the reaction CH3C(CH2)OH* → CH3C(CH)OH* + H* on Ir(111); rev-vdW-DF2 (remark: this method missed its lab check); activation barrier from the adsorbed reactant 0.55 eV; energy of the transition state relative to the gas-phase reactant -1.03 eV
the reaction Si3H8* → SiH3SiH2SiH2* + H* on Si-terminated hexagonal MoSi2(10-11); RPBE//rev-vdW-DF2 (remark: the saddle has no imaginary mode on a rigid slab; the saddle is mainly another motion than the bond's breaking; the reactant is unbound in this method, so this means little); activation barrier from the adsorbed reactant 0.46 eV
H-transfer step from adsorbed Mo(C<sub>2</sub>H<sub>5</sub>)Br<sub>3</sub> to the Mo(110) surface, Mo(C<sub>2</sub>H<sub>5</sub>)Br<sub>3</sub>* → Mo(C<sub>2</sub>H<sub>4</sub>)Br<sub>3</sub>* + H*; rev-vdW-DF2 (remark: this method missed its lab check); activation barrier from the adsorbed reactant 0.60 eV
dissociation step *Ru(CH<sub>2</sub>CHCHCH<sub>2</sub>)(CO)<sub>2</sub> → *Ru(CH<sub>2</sub>CHCHCH<sub>2</sub>)(CO) + *CO on the (0001) facet of Ru; optB88-vdW//rev-vdW-DF2 (remark: the same calculation in rev-vdW-DF2 missed its lab check); activation barrier from the adsorbed reactant 0.29 eV
elementary step CH<sub>3</sub>CHCHC* + * → CH<sub>3</sub>CCHC* + H* on θ-CuAl<sub>2</sub>(001) with Al termination; RPBE//rev-vdW-DF2; activation barrier from the adsorbed reactant 1.39 eV
the reaction Mo(NH)Br3* → MoNBr3* + H* on Mo/N-terminated β-Mo2N(001); RPBE//rev-vdW-DF2 (remark: the program warned about an electronic state); activation barrier from the adsorbed reactant 1.01 eV
the reaction SiClN(C(CH3)(NCH(CH3)2))(CH(CH3)2)* → iPr-amd* + SiCl* on Si-terminated CoSi2(111), iPr-amd: N,N'-diisopropylacetamidinate; r²SCAN+rVV10//rev-vdW-DF2 (remark: the same calculation in rev-vdW-DF2 missed its lab check); activation barrier from the adsorbed reactant 1.22 eV
the reaction BCl3* → BCl2* + Cl* on Rh(111); optB88-vdW//rev-vdW-DF2 (remark: the same calculation in rev-vdW-DF2 missed its lab check); activation barrier from the adsorbed reactant 0.08 eV; energy of the transition state relative to the gas-phase reactant -1.33 eV
surface reaction CH<sub>2</sub>NH<sub>2</sub>(a) → CHNH<sub>2</sub>(a) + H(a) on the Si termination of TiSi(210) (unit cell axes b < c < a); RPBE//rev-vdW-DF2; activation barrier from the adsorbed reactant 0.91 eV
*HBr → *Br + *H on TiSi<sub>2</sub>(021) (C49 phase, Si-terminated, a < c < b); rev-vdW-DF2 (remark: this method missed its lab check); activation barrier from the adsorbed reactant 0.02 eV; energy of the transition state relative to the gas-phase reactant -0.24 eV
elementary step TiF* → Ti* + F* on the (0001) surface of Ti<sub>5</sub>Si<sub>3</sub> with mixed Si/Ti termination; rev-vdW-DF2 (remark: this method missed its lab check); activation barrier from the adsorbed reactant 0.72 eV
dissociation step *Al(CH<sub>3</sub>)<sub>2</sub>Cl → *Al(CH<sub>3</sub>)Cl + *CH<sub>3</sub> on the (111) facet of Cu; RPBE//rev-vdW-DF2; activation barrier from the adsorbed reactant 0.53 eV; energy of the transition state relative to the gas-phase reactant 0.53 eV
dissociation of CH<sub>3</sub>CH* into CH<sub>3</sub>C* and H* on N-terminated ε-TaN(10-11); RPBE//rev-vdW-DF2; activation barrier from the adsorbed reactant 0.41 eV
the reaction acac* → CH3C(O)CC(CH3)O* + H* on Al/Ni-terminated NiAl(110), acac: acetylacetonate; rev-vdW-DF2 (remark: this method missed its lab check); activation barrier from the adsorbed reactant 0.60 eV
the reaction HCN* → CN* + H* on N/Ti-terminated TiN(100); RPBE//rev-vdW-DF2; activation barrier from the adsorbed reactant 0.69 eV; energy of the transition state relative to the gas-phase reactant 0.62 eV
the reaction CH2OH* → HCHO* + H* on W(110); r²SCAN+rVV10//rev-vdW-DF2 (remark: the same calculation in rev-vdW-DF2 missed its lab check); activation barrier from the adsorbed reactant 0.56 eV
the reaction HCOOH* → COOH* + H* on Co(0001); optB88-vdW//rev-vdW-DF2 (remark: the same calculation in rev-vdW-DF2 missed its lab check; the barrier may be far too high, as the path may not begin at the reactant's lowest pose); activation barrier from the adsorbed reactant 0.48 eV; energy of the transition state relative to the gas-phase reactant -0.21 eV
transfer of one H atom from adsorbed cyclo[CH<sub>2</sub>CH<sub>2</sub>CH<sub>2</sub>CH<sub>2</sub>CH<sub>2</sub>] to the surface, giving cyclo[CH<sub>2</sub>CH<sub>2</sub>CH<sub>2</sub>CH<sub>2</sub>CH]*, on the silicon-terminated (110) facet of Mo<sub>3</sub>Si; r²SCAN+rVV10//rev-vdW-DF2 (remark: the same calculation in rev-vdW-DF2 missed its lab check; the barrier may be too low, as DFT didn't follow the whole path); activation barrier from the adsorbed reactant 1.13 eV; energy of the transition state relative to the gas-phase reactant 0.61 eV
CH<sub>3</sub>C(CH)C(CH<sub>2</sub>)CH<sub>3</sub>* → CH<sub>3</sub>C(C)C(CH<sub>2</sub>)CH<sub>3</sub>* + H* on Ru/Si-terminated RuSi(110) with the CsCl structure; RPBE//rev-vdW-DF2; activation barrier from the adsorbed reactant 0.68 eV
the reaction Hf(NH)Cl4* → Hf(NH)Cl3* + Cl* on Hf/N-terminated HfN(100); RPBE//rev-vdW-DF2 (remark: the program warned about an electronic state; the barrier may be too low, as DFT didn't follow the whole path); activation barrier from the adsorbed reactant 0.51 eV
reaction Al(C<sub>2</sub>H<sub>5</sub>)<sub>2</sub>Cl* → Al(C<sub>2</sub>H<sub>5</sub>)Cl* + C<sub>2</sub>H<sub>5</sub>* on Al-terminated γ-TiAl(110); rev-vdW-DF2 (remark: this method missed its lab check); activation barrier from the adsorbed reactant 0.07 eV; energy of the transition state relative to the gas-phase reactant -1.42 eV
Al(N(CH<sub>3</sub>)<sub>2</sub>)Cp* → Al(N(CH<sub>3</sub>)<sub>2</sub>)* + Cp* on Al/Ir-terminated IrAl(110) (* = adsorbed); RPBE//rev-vdW-DF2; activation barrier from the adsorbed reactant 0.28 eV
dissociation step *CH<sub>3</sub>C(C)(CH<sub>3</sub>)NH<sub>2</sub> → *CH<sub>3</sub>C(C)CH<sub>3</sub> + *NH<sub>2</sub> on the (111) facet of Ni; rev-vdW-DF2 (remark: this method missed its lab check); activation barrier from the adsorbed reactant 1.05 eV
AlH(CH<sub>3</sub>)<sub>2</sub>Cl(a) → AlH(CH<sub>3</sub>)Cl(a) + CH<sub>3</sub>(a) at the Al-terminated Al<sub>3</sub>Ta(110) surface; RPBE//rev-vdW-DF2; activation barrier from the adsorbed reactant 0.91 eV